With DD-r2SCAN, we obtain for the V(Hf)–Si(Hf) complex in monoclinic HfO2 in P2_1/c, No. 14 (in its lowest form at each charge) (remark: not checked against measurements) a charge-state -3 relaxation volume, Fermi level pinned to the valence band edge of 9.6 Å3 and a relaxation volume at charge -3, Fermi level at the bottom of the conduction band of 5.8 Å3.
With r2SCAN+rVV10, we obtain for the Rh(111)/w-Al0.67Sc0.33N(0001)/Rh(111) capacitor in short circuit (8 cation planes thick, ordered alloy with zigzag chains of the rarer cation, fcc Rh strained to fit the film, abrupt single-domain model) (remark: this method missed its lab check; includes any change in the interface's bonding) a ferroelectric modulation of the electron barrier height (polarisation away from minus towards the electrode) of -0.06 eV, a Φ_n(P away from electrode) − Φ_n(P toward electrode), scaled to a thick film of -0.06 eV and an effective electrode screening length (λ_eff) of -0.003 angstrom.
Calculations on Cu6 on S-deficient monolayer MoS2 (freestanding, one S vacancy per 16 top S sites) (unreacted with the surface) with HSE06+D3(BJ)//r2SCAN+rVV10 (remark: the same calculation in r2SCAN+rVV10 missed its lab check; the flat form isn't level) yield an energy of the heaped or upright form less the flat-lying form of -1.31 eV.
With r2SCAN, we obtain for a-In-Ga-Zn-O (In:Ga:Zn = 4:2:3) containing an H_i defect (charge +1, as a hydroxyl whose O is bonded to Zn at 1.98 Å, Zn at 2.05 Å, Zn at 2.06 Å, with the next O 1.78 Å from H) (remark: a learned potential made the glass; this method's wavenumbers just missed their lab check) an ω(O-H), harmonic stretch of 3235 cm-1, a d(O–H) of 0.989 angstrom and a q_Bader(H) of 0.61 e.
With PBEsol, we obtain for monoclinic (P21/c) ZrO2 with Ce on 12.5% of the cation sites, with the dopants filling adjacent cation planes in turn, normal to the polar phase's b axis (stress-free, Zr28Ce4O64 cell) a smallest of the three pseudocubic lattice parameters of 5.187 angstrom, an intermediate axis length of the pseudocubic unit cell of 5.250 angstrom and a length of the longest pseudocubic cell edge of 5.329 angstrom.
With transition-state theory on RPBE with PBEsol's prefactor, we obtain for Ru/Pt(111) (single adatom, B step, triangular microfacet) (remark: the same calculation in r2SCAN+rVV10 missed its lab check on barriers) a Γ_hop per path on the terrace at 25 °C of 1e+09 s⁻¹, a Γ_hop per path on the terrace at 100 °C of 5.1e+09 s⁻¹, a Γ_hop per path on the terrace at 250 °C of 3.2e+10 s⁻¹ and a Γ_hop per path on the terrace at 400 °C of 8.6e+10 s⁻¹.
Calculations on an O vacancy near the interface of HfO2/SiO2 on Si(001) (0.1 Å into the amorphous HfO2 from interface 2, the first interface of SiO2 with HfO2, at a site bonded to 2 Hf + 1 Si) with HISS (remark: one site in one model; one charge is only metastable; the glass itself may hold the carrier; a nearby site is lower; a lower state of another sort isn't counted; not converged with the cell's size; the same calculation in HSE06 missed its lab check) yield a thermodynamic transition level ε(0/-1) relative to the Si valence band maximum of 1.73 eV.
With CCSD(T)//PBE0-D3(BJ), we obtain for the gas-phase reaction BH2Me → BH2 + Me (remark: not checked against measurements) an enthalpy of bond dissociation at 298 K of 435.4 kJ/mol.
With r2SCAN, we obtain for the point defect C(O) in HfO4Zr in P2_1, No. 4 (an ordered alloy, on the 2a site with 2 Zr + 2 Hf + 4 O neighbours at a mean 2.38 Å) (remark: this charge state isn't settled) a local magnetic moment on the C atom in charge state +3, within its PAW sphere of 0.35 Bohr magnetons, a local magnetic moment on the C atom in charge state +1, within its PAW sphere of 0.35 Bohr magnetons and a local magnetic moment on the C atom in charge state -1, within its PAW sphere of 0.36 Bohr magnetons.
With r2SCAN, we obtain for a free-standing 0.81 nm diameter [110] nanowire of CoSi in P213 (30 atoms per repeat, as Co15Si15) (remark: magnetic here, unlike the bulk, perhaps spuriously) an average change in bond distances from the unrelaxed bulk cut to the optimized geometry of -1.2 % and a maximum wire width measured from nucleus to nucleus of 7.4 angstrom.
With ωB97M-V//PBE0-D3(BJ), we obtain for the gas-phase reaction Sn(nPr)4 → SnH(nPr)3 + propene (remark: not checked against measurements) a ΔH‡ (298 K), one step of 302.5 kJ/mol, a single-step barrier height in Gibbs free energy at 298 K and 1 bar of 300 kJ/mol, a single-step barrier height in Gibbs free energy at 500 K and 1 bar of 298 kJ/mol and a single-step barrier height in Gibbs free energy at 700 K and 1 bar of 294 kJ/mol.
With ωB97M-V//PBE0-D3(BJ), we obtain for the gas-phase reaction AlH2(SiH3) → AlH + SiH4 (remark: not checked against measurements) a 298 K reaction enthalpy of 102.1 kJ/mol, a Gibbs free energy change of the reaction at 298 K and 1 bar of 75 kJ/mol, a Gibbs free energy change of the reaction at 500 K and 1 bar of 57 kJ/mol and a Gibbs free energy change of the reaction at 700 K and 1 bar of 39 kJ/mol.
With rev-vdW-DF2, we obtain for Rh(C2H4) adsorbed on RhSi(011) (MnP type, b < a < c setting) with Si termination (remark: this method missed its lab check) a formation energy relative to Rh(s), CH4(g) and H2(g) of 1.46 eV.
With RPBE//rev-vdW-DF2, we obtain for the surface reaction Al(CH3)F_ads → AlF_ads + CH3_ads at the Al/Rh-terminated (110) surface of RhAl (remark: this method puts whole depositions too far uphill) a reaction energy with each species adsorbed separately of 0.32 eV.
Calculations on a free-standing ZrO2 slab (parent phase: polar orthorhombic Pca21, orientation: (110), cation layers: 7) (polar axis c, bare) with one-shot HSE06 on r2SCAN+rVV10 orbitals and geometries (remark: not checked against measurements; the k-mesh can miss a band edge) yield an ionization energy of the surface with the higher vacuum level of 6.30 eV, an ionisation potential referenced to the lower of the two faces' vacuum levels of 6.16 eV, an electron affinity referenced to the higher of the slab's two vacuum levels of 1.54 eV, an electron affinity E_ea of the termination with the lower vacuum energy of 1.39 eV and a theoretical bandgap energy (counting any surface states) of 4.76 eV.
Calculations on amorphous In2O3 containing an H_i defect (180-atom sample no. 5) with HSE06 (relaxed in HSE06) + transition-state theory with r2SCAN prefactors (remark: a learned potential made the glass; the activation energy is too high, to judge by measurements) yield an E_a(D) of the defect (q = +1, 100–400 °C) of 1.29 eV and a log10 of the diffusion prefactor in cm²/s (charge +1, 100 to 400 °C) of -0.9.